compound; system; theory; remark; result
H loss from surface-bound AlH2(acac) on Pt(111), yielding AlH(acac)* and H*; acac: acetylacetonate; r2SCAN+rVV10//rev-vdW-DF2; "this method puts whole depositions too far uphill; a pose with a barely broken bond is lower"; reaction energy at infinite separation of the adsorbed species -3.08 eV
shorted capacitor with O-ended IrO2(100) electrodes on both sides of monoclinic (P21/c) ZrO2 (001); 8 cation planes thick, clamped to the polar phase's lattice, twofold axis a along the polar phase's long axis, rutile IrO2 strained to fit the film, single domain; TASK on r2SCAN+rVV10 geometries; "the same calculation in HSE06 missed its lab check; an electrode reconstructed"; "interfacial EC − EF (top and bottom average) 2.62 eV; two-interface average hole barrier Φh 2.33 eV"
N2H4* dissociation to 2 NH2* on the Mo(321) surface covered with 3.6 N(CH3)2 per nm²; 1.11 nm² cell; harmonic transition-state theory on rev-vdW-DF2; this method missed its lab check on clean surfaces' barriers; "decadic logarithm of the forward rate coefficient in s⁻¹ at 200 °C 9.9; decadic logarithm of the forward rate coefficient in s⁻¹ at 300 °C 10.5; decadic logarithm of the forward rate coefficient in s⁻¹ at 400 °C 11.0; log10 of the reverse rate coefficient in s⁻¹ per surface site at 300 °C, for unit coverages of the reacting species -17.4"
Mn-for-Al substitution at the Σ5 (210)[001] symmetric tilt grain boundary in RuAl of CsCl type; one solute atom per 1.19 nm²; DFT-r2SCAN; not checked against measurements; min E_seg vs. substitutional solute in bulk RuAl (E_seg < 0: segregation favored) -0.06 eV